First-principles data

InGa3N4 (space group P-43m), (110) surface / r²SCAN (remark: from the mean of two faces 0.6 eV apart) / semilocal electron affinity χ = E_vac − E_C 4.41 eV / ionisation potential from a semi-local functional 5.79 eV
Tl₂MoOF₅ (100) surface (space group I4mm, #107) / r²SCAN+rVV10 (remark: the crystal distorts in a learned potential) / semilocal electron affinity χ = E_vac − E_C 3.86 eV / ionisation potential from a semi-local functional 5.37 eV
fergusonite lutetium niobate (010) surface / r²SCAN+rVV10 / semilocal electron affinity χ = E_vac − E_C 3.80 eV / ionisation potential from a semi-local functional 7.86 eV
AgZnInTe3 (space group Cm), (010) surface / r²SCAN+rVV10 / semilocal electron affinity χ = E_vac − E_C 4.21 eV / ionisation potential from a semi-local functional 4.89 eV
lead phosphate (100) surface (space group C2/c, #15) / r²SCAN / semilocal electron affinity χ = E_vac − E_C 1.76 eV / ionisation potential from a semi-local functional 5.93 eV
CaRhTeO6 (space group P312), (0001) surface / r²SCAN+rVV10 / semilocal electron affinity χ = E_vac − E_C 4.05 eV / ionisation potential from a semi-local functional 4.25 eV
PbHg₂I₆ (100) surface (space group C2/c, #15) / r²SCAN+rVV10 / semilocal electron affinity χ = E_vac − E_C 4.34 eV / ionisation potential from a semi-local functional 6.34 eV
Li₂NbOF₅ (010) surface (space group Cm, #8) / r²SCAN+rVV10 / semilocal electron affinity χ = E_vac − E_C 3.28 eV / ionisation potential from a semi-local functional 8.05 eV
Pb₂WO₅ (110) surface (space group C2/m, #12) / r²SCAN+rVV10 (remark: about 1.0 eV more on a face of like energy) / semilocal electron affinity χ = E_vac − E_C 2.40 eV / ionisation potential from a semi-local functional 5.57 eV
Bi₄TeS₅ (001) surface (space group C2/m, #12) / r²SCAN+rVV10 / semilocal electron affinity χ = E_vac − E_C 5.07 eV / ionisation potential from a semi-local functional 5.90 eV
Ca3Mn2O7 (space group Cmc21), (100) surface / r²SCAN+U+rVV10 / semilocal electron affinity χ = E_vac − E_C 2.80 eV / ionisation potential from a semi-local functional 4.41 eV
Cu2ZnSiSe3S (space group Cm), (001) surface / r²SCAN+rVV10 (remark: about 0.6 eV more on a face of like energy) / semilocal electron affinity χ = E_vac − E_C 3.55 eV / ionisation potential from a semi-local functional 4.71 eV
Cs₂SbF₅ (010) surface (space group Cmcm, #63) / r²SCAN+rVV10 / semilocal electron affinity χ = E_vac − E_C -0.14 eV / ionisation potential from a semi-local functional 5.29 eV
orthorhombic perovskite scandium chromite (121) surface / r²SCAN+U+rVV10 / semilocal electron affinity χ = E_vac − E_C 3.30 eV / ionisation potential from a semi-local functional 6.19 eV
cubic double perovskite strontium aluminum niobate (100) surface / r²SCAN+rVV10 (remark: from the mean of two faces 2.1 eV apart; about 1.6 eV more on a face of like energy) / semilocal electron affinity χ = E_vac − E_C 1.76 eV / ionisation potential from a semi-local functional 5.26 eV
Mg₂TeSe (110) surface (space group I4̄2d, #122) / r²SCAN+rVV10 / semilocal electron affinity χ = E_vac − E_C 3.04 eV / ionisation potential from a semi-local functional 6.23 eV